First-principles data

We ran r2SCAN molecular dynamics on the recoil ejection of Si(NH2) from the surface of β-Si3N4(10-10) surface with 4.5 NH2/nm² and 4.5 NH/nm² (1.32 nm² cell, 0 K, one simulation of a 18.95 eV kick along the outward normal to the whole Si(NH2) unit, which is anchored by 3 Si-N bonds and whose Si sits 2.23 Å below the top atom) and found that its mag. moment on the Si(NH2) (atomic spheres, 5.92 fs) is 0.00 Bohr magnetons, its mag. moment on the Si(NH2) (atomic spheres, 11.97 fs) is 0.00 Bohr magnetons, its mag. moment on the Si(NH2) (atomic spheres, 19.59 fs) is 0.00 Bohr magnetons, its mag. moment on the Si(NH2) (atomic spheres, 29.4 fs) is 0.00 Bohr magnetons, its mag. moment on the Si(NH2) (atomic spheres, 40.43 fs) is 0.00 Bohr magnetons and its mag. moment on the Si(NH2) (atomic spheres, 52.43 fs) is 0.00 Bohr magnetons.